Calculated properties

Crystal & Symmetry & Case & Method & Remark & Result \\
\hline
tetragonal HfTiCu & I4mm & - & HSE06 hybrid DFT & doubtful: it includes the strain energy of another functional's geometry & E_form -0.09 eV per atom \\
tetragonal Ca2AgInSe4 & I-42m & - & HSE06 hybrid DFT & - & calculated lowest direct bandgap 2.381 eV \\
hexagonal PtRh & P-6m2 & - & HSE06 hybrid DFT & without LO-TO splitting & highest optical phonon frequency at Γ 213 cm⁻¹ \\
tetragonal Cu2SnGeAs4 & I-4 & - & rVV10 & doubtful: it includes the strain energy of another functional's geometry & E_form 0.04 eV per atom \\
rhombohedral InGa6N7 & R3m & - & HSE06 hybrid DFT & - & calculated lowest direct bandgap 1.878 eV \\
hexagonal Cd2Al & P-62m & - & r2SCAN meta-GGA & - & cell volume per atom 21.0 Å³ per atom \\
CsAgO2 & C2/c & - & r2SCAN meta-GGA & doubtful & directionally averaged hole effective mass (harmonic mean) 2.857 m_0 \\
tetragonal Zr4MgSn & I422 & cell parameters taken from Zr4AlSn & DFT (PBEsol) & - & phonon-induced electrical resistivity parallel to the basal plane at 300 K 100.7 μΩ·cm; c-axis resistivity due to electron-phonon scattering at 300 K 64.53 μΩ·cm; e-ph coupling constant 0.461; electronic MFP λe (T = 300 K) 2.396 nm \\
tetragonal Ge3C & P-4m2 & - & optPBE-vdW & - & E_form 0.52 eV per atom \\
rhombohedral LaAuPdIn & R3m & - & DFT (PBEsol) & - & calculated band-gap energy 0.00 eV \\
hexagonal TiVP & P-62m & - & DFT (PBEsol) & without LO-TO splitting & highest optical phonon frequency at Γ 479 cm⁻¹ \\
monoclinic CdInGaSe2Te2 & C2 & - & r2SCAN+D3(BJ) & - & average ε∞ 7.476; static refractive index n(0) averaged over directions 2.734 \\
hexagonal Cd2MnTe3 & P63mc & - & DFT-LDA & not the ground state; doubtful: it includes the strain energy of another functional's geometry & E_form -0.06 eV per atom \\
trigonal RuCu2 & P-3m1 & - & r2SCAN meta-GGA & - & density ρ 10.21 g/cm³; average nearest-neighbor distance 2.549 Å; unit-cell parameter a 2.596 Å; cell length c 6.359 Å; average nearest-neighbor distance at the 12-coordinate Ru site 2.613 Å \\
orthorhombic TiW & Amm2 & - & HSEsol & - & calculated band-gap energy 0.00 eV \\
trigonal Cs2PbF6 & P-3m1 & under an applied pressure of 1.5 GPa & DFT-LDA & - & cell volume per atom 17.2 Å³ per atom \\